Task: estimate the GFN1-xTB (tight binding) result for In₂PAs in P4̄m2, No. 115.
Answer: average volume per atom 27.2 Å³ per atom

Task: estimate the PBE result for NiCoTe₄ in P3̄m1, No. 164 (m/n superlattice, m = 1, n = 1).
Answer: DOS near E_F (about ±0.4 eV) 0.516 states/eV per atom

Task: estimate the MACE-MPA-0 (machine-learned potential) result for GaAlIn₂As₄ in Pm, No. 6 (m/n superlattice, m = 2, n = 2).
Answer: average volume per atom 26.6 Å³ per atom

Task: estimate the r²SCAN result for Nb₂Ta₂C₂TeS in Pmm2, No. 25 (m/n superlattice, m = 1, n = 1).
Answer: average volume per atom 14.9 Å³ per atom

Q: What does PBE give for NiPdGe2 in P21/m (1 + 1 superlattice)?
A: The Ni–neighbour distance averaged over the 10 closest atoms is 2.645 Å and the Pd–neighbour distance averaged over the 10 closest atoms is 2.724 Å.

Q: What does PET-OMat-S (machine-learned potential) give for WMoSi₂C₄ in P3m1, No. 156 (m/n superlattice, m = 2, n = 2)?
A: The average volume per atom is 11.7 Å³ per atom.

Task: estimate the PW91 result for Heusler Co2MnSb in Fm-3m.
Answer: DOS near E_F (about ±0.4 eV) 0.456 states/eV per atom, spin polarisation near the Fermi level 7.48 % and maximum site-projected spin moment 3.377 Bohr magnetons

Task: estimate the PET-OMat-S (machine-learned potential) result for CdZnHf in Pma2, No. 28 (m/n superlattice, m = 2, n = 2).
Answer: E_form -0.02 eV atom⁻¹